{"formula": "gaseous PtF3", "case": "name: platinum trifluoride", "xc": "ωB97X-D3(BJ)", "harm. freq. (mode 1/6, ascending) [cm^-1]": 119, "harm. freq. (mode 2/6, ascending) [cm^-1]": 150, "harm. freq. (mode 3/6, ascending) [cm^-1]": 251, "harm. freq. (mode 4/6, ascending) [cm^-1]": 655, "harm. freq. (mode 5/6, ascending) [cm^-1]": 691, "harm. freq. (mode 6/6, ascending) [cm^-1]": 699}
{"formula": "β-Si3N4(0001) surface terminated with 6.0 NH2 and 6.0 NH per nm²", "case": "band of the bend of NH bonded to two Si (the lower in wavenumber of 2 such; one mode per cell) at the reacting site after the step N-H* + MoF6 → N-MoF5* + HF, 1.5 nm² cell", "xc": "rev-vdW-DF2", "remark": "such values missed their lab check in r2SCAN+rVV10; the product may have lower forms", "ω_harm [cm^-1]": 719}
{"formula": "monoclinic HfO2", "sg": "P21/c", "case": "vacancy of Hf next to interstitial H, charge -3, C1 symmetry, local vibrational mode: the highest of 2, mainly a stretch of O-H", "xc": "RPBE at r2SCAN's lattice", "remark": "rough, as the stretch pulls hard on its neighbours", "harmonic vibrational wavenumber [cm^-1]": 3084}
{"formula": "H-passivated Si0.5Ge0.5(100)-2×1 surface with one H atom per dimer atom", "case": "band of the Ge-H stretch of GeH bonded to Ge and two Si (one mode per cell) at the reacting site before the step Si-H* + HfCl4 → Si-HfCl3* + HCl, 1.2 nm² cell", "xc": "rev-vdW-DF2", "remark": "one random arrangement of the alloy", "ω_harm [cm^-1]": 1976}
{"formula": "wurtzite ZnO", "sg": "P63mc", "case": "Ag on Zn's site next to interstitial H, charge 0, Cs symmetry, local vibrational mode: the 2nd highest of 4, a bend or wag of H across its bond to O", "xc": "HSE06 at r2SCAN's lattice", "harmonic vibrational wavenumber [cm^-1]": 737}
{"formula": "zircon-type ZrSiO4", "case": "defect pair of a hydrogen interstitial and an oxygen vacancy defect, charge -1, C1 symmetry, local vibrational mode: the highest of 2", "xc": "PBEsol at r2SCAN's lattice", "harmonic vibrational wavenumber [cm^-1]": 1393}
{"formula": "clean Si(111)-2×2 with adatoms", "case": "band of the rock of BH2 bonded to Si (one mode per cell) at the reacting site after the step BH3(g) → BH2* + H* (at an adatom and the nearest rest atom (bare Si and bare Si)), 1.5 nm² cell", "xc": "DFT (PBEsol)", "remark": "the product may have lower forms", "ω_harm [cm^-1]": 560}
{"formula": "H/Ge(100)-(2×1) at 1 ML coverage (one H on each dimerized Ge)", "case": "band of the rock of CH3 bonded to C (the 2nd highest in wavenumber of 4 such; 3 modes per cell) at the reacting site after the step Ge-H* + Hf(NEtMe)4 → Ge-Hf(NEtMe)3* + HNEtMe, 1.3 nm² cell", "xc": "r2SCAN+rVV10", "remark": "the product may have lower forms", "intensity-weighted centroid of the harmonic frequencies [cm^-1]": 900, "harmonic wavenumber ν̃ of the deuterated analogue (D instead of H) [cm^-1]": 737}